DFT results

Task: estimate the r2SCAN's bands fitted to HSE06's (with spin-orbit coupling) result for Be2SnSiSb4 (I-4).
Answer: band gap of the bands used, in HSE06 with spin-orbit coupling 0.33 eV

Q: What does DFT-r2SCAN give for a (100) slab of ZrTi2Ni (Cmcm) (spin-paired calculation)?
A: The work function is 3.9 eV.

Q: What does DFT-HSE06 give for CdSb4O9 (P2/c)?
A: The computed band gap is 3.4 eV.

Task: estimate the DFT-r2SCAN result for La11Ru4Cd9 (Cmmm).
Answer: volume 27 Å³ per atom

Q: What does DFT-HSE06 give for Ca2BiScO6 (P2_1/c) (temperature: 300)?
A: The lattice thermal conductivity in its best direction at 300 K by the Boltzmann equation in HSE06 is 4.55 W/(m K), the mean lattice thermal conductivity with one isotope of each element at 300 K by the Boltzmann equation in HSE06 is 4.14 W/(m K), the share of the heat-carrying phonons' scattering that is by four-phonon collisions at 300 K by the Boltzmann equation in HSE06 is 11.4 %, the free path beyond which half of the heat is carried at 300 K by the Boltzmann equation in HSE06 is 40.2 nm, the lattice thermal conductivity along a at 300 K by the Boltzmann equation in HSE06 is 3.99 W/(m K) and the lattice thermal conductivity along b at 300 K by the Boltzmann equation in HSE06 is 3.87 W/(m K).

Task: estimate the HSE06+D3 result for Ag2ZnSiTe4 (I-4).
Answer: computed least direct gap 1.73 eV, density 5.98 g/cm³ and energy above competing phases 5 meV/atom

Q: What does r2SCAN+rVV10 give for KAg2SbS4 (I-42m)?
A: The magnetic moment is 0.0 μB per atom.

Q: What does r2SCAN+rVV10 give for the (100) surface of Si2(CN2)N2 (Aea2)?
A: The ionization energy is 6.8 eV.

Q: What does r2SCAN, of the electrons alone, at long wavelengths give for Zn3V2O8 (Cmce)?
A: The birefringence is 0.037 and the refractive index is 2.141.

Q: What does DFT-r2SCAN give for a (21-31) slab of ThNiAl (P-62m) (spin-paired calculation)?
A: The surface energy is 1.6 J/m².

Task: estimate the DFT-r2SCAN result for a (11-22) slab of Sc2Fe3Si (P6_3/mmc).
Answer: surface energy 2.0 J/m²

Task: estimate the Meep, on r2SCAN with the gap of HSE06 result for Ca3UN4 (I4/mmm).
Answer: efficiency of a flat lens's zone at 532 nm 70.4 %

Q: What does DFT-HSE06 give for In2Si2O7 (C2/m)?
A: The electronic permittivity is 3.11, the lowest optical vibration at Γ is 110 cm⁻¹ and the highest vibration at Γ, with the longitudinal shift is 1220 cm⁻¹.

Task: estimate the r2SCAN, with HSE06's ε∞ result for Gd2GaSbO7 (Imma).
Answer: highest vibration at Γ, with the longitudinal shift 767 cm⁻¹ and width of negative permittivity between 770 and 1250 cm⁻¹ 0 cm⁻¹

Q: What does DFT-PBEsol give for a (102) slab of TiCuSiAs (P4/nmm)?
A: The surface energy is 1.5 J/m².

Q: What does DFT-r2SCAN give for Hf2Ti2N3 (C2/m)?
A: The shear modulus is 138 GPa and the Young's modulus is 346 GPa.

Q: What does DFT-r2SCAN give for NiVTe2 (Pmna)?
A: The density is 6.57 g/cm³, the energy above competing phases is 14 meV/atom, the cohesive energy is 3.88 eV/atom and the states at Fermi level is 0.18 per eV per atom.

Task: estimate the DFT-r2SCAN result for Ni5Ge (Cmme).
Answer: largest atomic moment 0.62 μB, magnetisation 0.00 T, size of the spin polarisation at Fermi level 0.00 % and lead of parallel spins over the best other order -4 meV per magnetic atom

Q: What does strained cells' stresses (r2SCAN) give for Ag2Ga2SeS3 (C2)?
A: The longitudinal modulus, as AMSET was given it is 89 GPa.

Q: What does DFT-r2SCAN give for GaNb3N4 (Pm-3m)?
A: The mean absorption of a small sphere in water from 700 to 1350 nm is 1.24 μm² per μm³ and the mean absorption of a small sphere in water from 400 to 700 nm is 37.5 μm² per μm³.

Task: estimate the Boltzmann equation in r2SCAN+U result for orthorhombic HoFeO3.
Answer: share of the lattice thermal conductivity that is tunnelling between modes at 300 K by the Boltzmann equation in r2SCAN+U 9.00 % and mean width of the phonons, as a share of their frequency, in r2SCAN+U at 300 K 2.5 %

Q: What does strained cells' levels (r2SCAN, without spin-orbit coupling) give for LiGaSe2 (Pna21)?
A: The electrons' deformation potential is 3.5 eV.

Task: estimate the r2SCAN+U result for the (001) surface of CoNbO4 (C2/m) (no spin).
Answer: surface energy 1.2 J/m²

Q: What does r2SCAN+U give for Bi2FeGaO6 (R3)?
A: The volume is 12 Å³ per atom.